First-principles data

According to DFT-PBEsol, Mg$_{4}$SeTe$_{3}$ (R3m, rhombohedral) has an average volume per atom of 31.5 Å³/atom.

At the hybrid DFT (HSE06) level, Ga4AlPSb4 (R3m) shows an average volume per atom of 27.3 Å³/atom.

At the DFT (r2SCAN) level, Cu$_{3}$Co$_{4}$Ge$_{2}$ (P$\bar{3}$m1, trigonal) shows an average volume per atom of 11.5 Å³/atom.

According to r2SCAN+rVV10, Y$_{3}$AlO (Pm$\bar{3}$m, cubic) has an average volume per atom of 20.8 Å³/atom.

According to MEAM (force field), PdAl2 (Fm-3m) has an average volume per atom of 15.7 Å³/atom.

According to PET-OMat-S (machine-learned potential), Ti$_{6}$Li$_{2}$ZnSn$_{3}$ (C2/m, monoclinic) has an average volume per atom of 17.4 Å³/atom.

At the SevenNet-l3i5 (machine-learned potential) level, inverse perovskite La$_{3}$InO (+0.75% uniaxial strain along [110]) shows an average volume per atom of 26.8 Å³/atom.

According to EAM (force field), W$_{4}$Cu (I4/m, tetragonal) has an average volume per atom of 15.5 Å³/atom.

At the PET-OMat-S (machine-learned potential) level, Sc$_{2}$HfAlC (P4/mmm, tetragonal) shows an average volume per atom of 18.0 Å³/atom.

At the hybrid DFT (HSE06) level, Sc$_{2}$ZrPdPt$_{2}$ (C2/c, monoclinic) (+2% biaxial strain in the (001) plane) shows an average volume per atom of 19.2 Å³/atom.

According to DFT (r2SCAN), Mg$_{3}$Pd$_{3}$In (R$\bar{3}$m, rhombohedral) has an average volume per atom of 18.2 Å³/atom.

At the rSCAN level, LuMgNO (P4/mmm) (+3% biaxial strain in the (110) plane) shows an average volume per atom of 12.4 Å³/atom.

According to rVV10, RhBr3 (C2/m) has an average volume per atom of 26.6 Å³/atom.

At the MACE-MPA-0 (machine-learned potential) level, Ti$_{4}$SnC$_{2}$Se (P$\bar{6}$m2, hexagonal) shows an average volume per atom of 14.2 Å³/atom.

According to hybrid DFT (HSE06), BaMgPd$_{2}$Ag$_{2}$ (P$\bar{3}$m1, trigonal) has an average volume per atom of 23.3 Å³/atom.

At the rev-vdW-DF2 level, LaPdAs (P6$_{3}$/mmc, hexagonal) shows an average volume per atom of 22.7 Å³/atom.